gas-phase dissociation MoO2EtCl → Mo(O)EtCl + O by CCSD(T)//ωB97X-D3(BJ) (remark: not checked against measurements; some of this molecule's thresholds have a large triples correction; a ground state's spin is unsure) => dissociation energy at 0 K 6.51 eV
gas-phase dissociation InH(OMe)2 → In(OMe)2 + H by PBE0-D3(BJ)//ωB97X-D3(BJ) (remark: not checked against measurements) => dissociation energy at 0 K 2.70 eV
gas-phase dissociation Si(allyl)Me3 → SiMe3 + allyl by PBE0-D3(BJ)//ωB97X-D3(BJ) (remark: not checked against measurements) => dissociation energy at 0 K 3.08 eV
the gas-phase dissociation MoO2(OH)2 → MoO2(OH) + OH by B2GP-PLYP-D3(BJ)//ωB97X-D3(BJ) (remark: not checked against measurements) => dissociation energy at 0 K 4.69 eV